At the r²SCAN level, an O atom (bonded to 1 In and 2 Ga; 2.77 Å from the defect) at an O vacancy holding one H (charge -1; as H on metal; the missing O was bonded to 1 Ga and 2 Zn; nearest metals Ga at 1.8 Å, Zn at 2.1 Å, Zn at 2.6 Å, In at 2.9 Å and Ga at 3.1 Å) in low-density a-InGaZnO₄ (ρ = 5.53 g/cm³) (remark: such values missed their lab check; a learned potential made the glass; the structure isn't a minimum in HSE06; it may ionize in a larger cell; metals trap two of the electrons, and in HSE06 such forms are almost never as stable as charge +1; includes a lasting rearrangement of the glass) shows an electric quadrupole coupling constant C_Q of the O-17 nucleus of 4.89 MHz and an EFG asymmetry parameter η of 0.47.